At the DFT (PBEsol) level, orthorhombic ordered Ba$_{0.5}$Sr$_{0.5}$Hf$_{0.5}$Ti$_{0.5}$O$_3$ (Pmm2) shows a Debye temperature (elastic) of 509.0 K.
At the DFT (LDA) level, Cd4SO3 (Pm-3m) shows a Debye temperature (elastic) of 361.8 K.
According to MACE-MPA-0 (machine-learned potential), orthorhombic Ga$_2$NP (Pmn2$_1$) has a Debye temperature (elastic) of 361.1 K.
At the PET-OMat-S (machine-learned potential) level, monoclinic SnGe$_4$C (Cm) shows a Debye temperature (elastic) of 312.5 K.
According to DFT (r2SCAN), orthorhombic ordered InP$_{0.5}$As$_{0.5}$ (Pmn2$_1$) has a Debye temperature (elastic) of 271.7 K.
According to PET-OMAD-S (machine-learned potential), monoclinic ordered HfGe$_{0.5}$Si$_{1.5}$N$_4$ (Pm) has a Debye temperature (elastic) of 451.0 K.
According to EAM (force field), cubic CuAg$_3$ (Pm$\bar{3}$m) has a Debye temperature (elastic) of 252.4 K.
At the PET-OMat-S (machine-learned potential) level, monoclinic ordered AgPTe$_{0.5}$S$_{2.5}$ (Cm) shows a Debye temperature (elastic) of 161.5 K.
According to PET-OMat-S (machine-learned potential), Cd2HgSe2S (P3m1) has a Debye temperature (elastic) of 177.0 K.
At the DFT (r2SCAN) level, orthorhombic MoW$_2$O$_9$ (Cmmm) shows a Debye temperature (elastic) of 616.3 K.
At the MACE-MPA-0+D3(BJ) (machine-learned potential) level, monoclinic ZrSiN$_2$O (Cc) shows a Debye temperature (elastic) of 439.3 K.
According to MACE-MPA-0 (machine-learned potential), trigonal ordered Mg$_{0.375}$Cd$_{0.125}$Zn$_{0.5}$O (P3m1) has a Debye temperature (elastic) of 398.7 K.
At the DFT (PBEsol) level, HfWO4 (Cmmm) shows a Debye temperature (elastic) of 417.2 K.
At the DFT (LDA) level, rhombohedral Cs$_2$CdSeSO$_6$ (R3m) shows a Debye temperature (elastic) of 266.9 K.
At the MACE-MPA-0 (machine-learned potential) level, orthorhombic MgZnSnO$_4$ (Imma) shows a Debye temperature (elastic) of 480.1 K.
According to EAM (force field), cubic Ag$_3$Pd (Pm$\bar{3}$m) has a Debye temperature (elastic) of 241.7 K.
According to DFT (PBE), monoclinic ordered Sn$_{0.5}$Si$_{0.5}$O$_2$ (C2) has a Debye temperature (elastic) of 264.1 K.
At the PET-OMat-S (machine-learned potential) level, hexagonal IrPt$_3$Ag$_4$ (P$\bar{6}$m2) shows a Debye temperature (elastic) of 254.1 K.
According to GFN1-xTB (tight binding), zinc-blende SiGe (F-43m) has a Debye temperature (elastic) of 383.3 K.
At the DFT (PBE) level, tetragonal BaTeS$_2$ (P$\bar{4}$2$_1$m) shows a Debye temperature (elastic) of 236.3 K.
At the DFT (PBEsol) level, orthorhombic perovskite MgGeO$_3$ shows a Debye temperature (elastic) of 740.8 K.
According to SevenNet-0 (machine-learned potential), monoclinic MgCuZn$_2$O$_4$ (Pm) has a Debye temperature (elastic) of 361.5 K.
According to PET-OMat-S (machine-learned potential), monoclinic ordered In$_{0.25}$Ga$_{0.25}$Al$_{0.5}$Sb (Pm) has a Debye temperature (elastic) of 236.3 K.
According to DFT (PBEsol), rhombohedral ScBiGa$_2$O$_6$ (R3) has a Debye temperature (elastic) of 448.3 K.
According to MACE-MPA-0 (machine-learned potential), ScInO3 (C2/m) has a Debye temperature (elastic) of 422.8 K.
According to PET-MAD-S 1.6 (machine-learned potential), Pb2Si4C5Ge (Pm) has a Debye temperature (elastic) of 492.0 K.
According to EAM (force field), L12 PtAu3 (Pm-3m) has a Debye temperature (elastic) of 94.73 K.
At the DFT (PBEsol) level, monoclinic ordered MgCd$_{0.5}$Zn$_{0.5}$TeO (Pm) shows a Debye temperature (elastic) of 249.1 K.
According to DFT (PBEsol), trigonal HfWC (P3m1) has a Debye temperature (elastic) of 385.5 K.
According to SevenNet-l3i5 (machine-learned potential), InAlO3 (Cm) has a Debye temperature (elastic) of 379.3 K.
According to PET-OMat-S (machine-learned potential), monoclinic ordered Ga$_{0.4}$Al$_{0.6}$P$_{0.4}$As$_{0.6}$ (Cm) has a Debye temperature (elastic) of 392.0 K.
At the PET-MAD-S 1.6 (machine-learned potential) level, Ba2YScSe5 (Cmc21) shows a Debye temperature (elastic) of 230.1 K.